We ran r²SCAN+SOC on Pd₄BiAs₃(010) in Imm2, #44 (6.0 Å film) (remark: doubtful: it includes the strain energy of another functional's geometry) and found that its surface energy is 1.13 J/m². When Pt₅AgZn₆(010) in Cmmm, #65 (6.0 Å film) is calculated with r²SCAN, the surface energy is 1.62 J/m². When TiRuRhAl(110) in F-43m, #216 (4.3 Å film) is calculated with optB88-vdW (remark: doubtful: it includes the strain energy of another functional's geometry), the surface energy is 2.38 J/m². We ran HSE06 on Ta₂NbP(010) in Cmcm, #63 (14.4 Å film) (remark: doubtful: it includes the strain energy of another functional's geometry) and found that its surface energy is 2.82 J/m². When Sc₃Ru₂Co(010) in Cmmm, #65 (6.6 Å film) is calculated with PBEsol, the surface energy is 2.22 J/m². When the (100) surface of HfPd2Cu in I4/mmm (9.8 Å film) is calculated with HSE06 (remark: doubtful: it includes the strain energy of another functional's geometry), the surface energy is 2.00 J/m². When InAlBP₃(110) in Pmn2₁, #31 (10.5 Å film) is calculated with HISS (remark: doubtful: it includes the strain energy of another functional's geometry), the surface energy is 1.14 J/m². When Mo₄AlS₈(001) in I-4m2, #119 (14.5 Å film) is calculated with r²SCAN+D3(BJ) (remark: doubtful: it includes the strain energy of another functional's geometry), the surface energy is 0.68 J/m².